Calculated properties

beta-arsenic(III) telluride [R-3m, #166], Ir substitutional on Te (6-fold site), site fraction 1/21 by DFT-LDA (remark: doubtful: it includes the strain energy of another functional's geometry) -> ΔE_sub 0.71 eV
Ba2CaUO6 (0 1 0) [P21/c, #14], film 12.2 angstroms in thickness by hybrid DFT (HSE06) -> valence band maximum below the vacuum level 5.58 eV